Calculations on the formation of solid ZrSi2 from ZrF4(g) and 3 SiH3CH3(g) with release of SiF4(g), 3 H2(g) and 3 CH4(g) with rev-vdW-DF2 (remark: this method missed its lab check, putting depositions too far uphill) yield an electronic reaction energy of -1.94 eV, a reaction free energy with each gas at 1 bar (200 °C) of -2.98 eV, a reaction free energy with each gas at 1 bar (300 °C) of -3.21 eV and a reaction free energy with each gas at 1 bar (400 °C) of -3.45 eV.
Calculations on Ti substituting for Ga at an undissociated basal screw dislocation in gallium(III) nitride (GaN) (P6_3mc) (Burgers vector 1/3⟨11-20⟩, line along ⟨11-20⟩, core structure: shuffle set, in the middle of a six-membered ring, one defect per 12.7 Å of line) with HSE06 on r²SCAN geometries (remark: the same calculation in r2SCAN missed its lab check in Si) yield a binding energy to the dislocation (positive if they attract, charge +1) of 0.56 eV.
With rev-vdW-DF2//r²SCAN+rVV10, we obtain for the ligand transfer F* + CCl4 → Cl* + CFCl3, which hands Cl to a top Al atom (originally bonded to 2 O and 2 F) on a-Al2O3 with an areal fluorine density of 7.2×10¹⁴ cm⁻² (lateral cell area of 1.11 nm²) (remark: r2SCAN+rVV10 missed its lab check on barriers; a higher saddle may lie on the way; a lower path may exist; one patch of a glass that a learned potential made; the saddle may be that of another motion; the surface is metastable, as it has a lower form) an activation barrier (from the adsorbed state) of 1.21 eV, a transition-state energy (relative to the separated reactants) of 0.71 eV, a reverse barrier (from the adsorbed products) of 1.00 eV and an overall barrier (largest rise from any state to a later one, desorption included) of 1.21 eV.
With DFT (PBEsol), we obtain for the band of the rock of CH2 bonded to C and two Ru (one mode per cell) at the reacting site after the step ZnEt2 → ZnEt* + Et* on Ru(0001), with a quarter layer of O in hcp hollows (2×2) (lateral cell size 1.0 nm²) (remark: such values missed their lab check in r2SCAN+rVV10; the product may have lower forms) a harmonic wavenumber of 500 cm-1.
Calculations on B on the Te site (B_Te) in rhombohedral bismuth(III) telluride (R-3m) (at the 6c lattice site, which has 3 bismuth and 2 tellurium atoms as neighbours (mean distance 3.36 Å)) with r²SCAN+rVV10 with HSE06 band edges (remark: spin-orbit coupling matters here, and is left out; this method missed its lab check) yield a transition level above valence band (+4/-1) of 0.36 eV and a transition level below conduction band (+4/-1) of 0.48 eV.
Calculations on interstitial H near the orthorhombic HfO2(100)/amorphous SiO2 interface (1.8 Å into the amorphous SiO2 from interface 1, bonded to 1 O at charge +1, bonded to 1 Si at charge -1, Fermi level at the VBM of orthorhombic HfO2, against H2 molecules) with DFT (r2SCAN) (remark: one site in one model; the H stays a proton, with its electrons on the stack's own atoms; not checked against measurements) yield a formation energy (charge 0) of 1.77 eV.
With DFT (PBEsol), we obtain for Co (Fm-3m) (in tension along [100], other stresses relaxed) (remark: past the first instability in PBEsol) a transverse strain (along [010], at 45% tensile strain) of -7.1 % and a transverse strain (along [010], at 47.5% tensile strain) of -7.3 %.
Calculations on Zr on the Al site (Zr_Al) in IrAl (Pm-3m) with DFT (r2SCAN) (remark: not checked against measurements; the ideal crystal is unstable in this method; a structure wasn't relaxed in its final electronic state) yield a solution energy (against bulk Zr and bulk Al) of 1.11 eV.
Calculations on V_O–N complex near the a-HfO2/a-InGaZn4O7 interface (1.8 angstroms inside the InGaZn4O7 (amorphous) from interface 1) with hybrid DFT (HSE06) (remark: one site in one model; a lower structure may be missing; the defect moves or rebonds away from this site; includes a wider rearrangement of the stack; not checked against measurements) yield a binding energy (positive if bound) relative to a free N atom (Fermi level at the VBM of amorphous InGaZn4O7) of 7.25 eV and a binding energy (positive if bound) relative to a free N atom (Fermi level at mid-gap of amorphous InGaZn4O7) of 3.58 eV.
Calculations on randomly placed W atoms on Cu sites in Cu (Fm-3m) (12.0 per 100 lattice sites) with DFT (PBEsol) yield a root-mean-square displacement of the atoms from their lattice sites of 0.08 Å and a largest principal strain against the perfect crystal at equal volume (in any cell, uncertain by up to 2 points) of 0.4 %.
With detailed balance with unit sticking on optB88-vdW//rev-vdW-DF2, we obtain for CH3CHCH2 on η2-CuAl(001), Al/Cu termination, axes chosen so that b < c < a (remark: the same calculation in rev-vdW-DF2 missed its lab check on binding energies) a log10 of the desorption rate constant in s⁻¹ (200 °C) of 3.2, a log10 of the desorption rate constant in s⁻¹ (300 °C) of 5.7 and a log10 of the desorption rate constant in s⁻¹ (400 °C) of 7.5.
Calculations on an O vacancy in amorphous Sn-Zn oxide (Sn:Zn = 1:2) (mean over 6 sites with 1 Sn + 3 Zn around the O site, Fermi level at the conduction band minimum, against ½O2) with hybrid DFT (HSE06) (remark: a learned potential made the glass; not checked against measurements) yield a formation energy (charge +2) of 3.39 eV.
Calculations on the aqueous-phase hydrolysis of the Si-C linkage by H3O⁺ in the Si(CH3)(OH)2-CH3 cluster representing a low-κ organosilicate dielectric (3 extra explicit H2O, [etchant] = 1 M, dissociative mechanism) with ωB97M-V/C-PCM//B3LYP-D4 (remark: this method missed its lab check; the change with temperature is unreliable; probably too high, as the hydronium must stay beside the bond) yield a log10 of the Eyring rate per bond in s⁻¹ (80 °C, 1 mol/L of etchant) of -12.2 and a log10 of the Eyring rate per bond in s⁻¹ (160 °C, 1 mol/L of etchant) of -9.3.
Calculations on an Al vacancy near the interface of SiO2 deposited on the polar faces of Al0.25Ga0.75N (interface 1 (SiO2 against metal-polar (0001) Al0.25Ga0.75N), 5.9 Å into Al0.25Ga0.75N, bonded to 4 N) with TASK (remark: one site in one model; the defect moves or rebonds away from this site; not converged with the cell's size; a broken-symmetry spin state; the same calculation in HSE06 missed its lab check) yield an effective correlation energy U (charge +1) of 0.04 eV.
Calculations on the aqueous reaction H2O + Al(NH2)2(NH3)(NHAl(NH2)2(NH3)) → Al(OH)(NH2)2(NH3) + Al(NH2)3(NH3) (undissociated molecules at 1 mol/L in pure water, no explicit solvent) with DLPNO-CCSD(T)/CBS//B3LYP-D4 plus ωB97M-V/SMD solvation (remark: checked against only a few measurements) yield a Gibbs energy of reaction at 25 °C of -53.3 kJ/mol.
With rev-vdW-DF2, we obtain for TaCl5/Al-terminated Al3Ta(110) with an Ta precoverage of 17.9 nm⁻² (simulation cell of 1.4 nm² in the surface plane) (remark: an adsorbed state may be short-lived; it may split as it lands) a shortest bond from adsorbate Ta to surface Ta of 2.79 Å, a shortest bond from adsorbate Cl to surface Ta of 2.46 Å and a longest Ta-Cl bond length within the adsorbate of 2.65 Å.